Simulation summary

We ran r2SCAN+rVV10 on La3YSe6 (space group R-3c) and found that its total magnetic moment per atom is 0.0 μB/atom.

When MnO$_2$H (space group C2/c) is calculated with r2SCAN+U (remark: the magnetic order is undecided), the total magnetic moment per atom is 1.0 μB/atom.

When CdCaLi$_4$O$_4$ (space group P$\bar{3}$m1) is calculated with r2SCAN+rVV10, the total magnetic moment per atom is 0.0 μB/atom.

When FeNi$_3$LiO$_5$ (space group Cm) is calculated with r2SCAN+U, the total magnetic moment per atom is 0.0 μB/atom.